Calculated properties

| Compound | Space group | System | Functional | Result |
|---|---|---|---|---|
| SrMgAu5 | I-4m2 | (100) surface, 14.3 Å film | r²SCAN | E_vac − EF 4.40 eV |
| tetragonal PdRb3F5 | P4/mbm | Cl_F defect (next to 4 Rb), substituted fraction x = 1/20 | r²SCAN | lattice constant a 7.658 Å; lattice parameter c 6.315 Å; average distance from the impurity site to the 4 nearest atoms 3.058 Å; volume change per atom 5.098 % |